Calculated properties

MgO in the rock-salt structure with Zn occupying 4 of the 16 Mg sites in the cell, one quasi-random cell, stress-free, space group Fmm2, pseudocubic axes a ≤ b ≤ c / r2SCAN+rVV10 (remark: not checked against measurements; includes local shifts around the defects) / mean polar displacement of Mg along a: 0.000 Å / mean polar displacement of Mg along b: 0.000 Å / mean polar displacement of Mg along c: 0.000 Å / ionic polarization from formal charges: 0.0 μC/cm²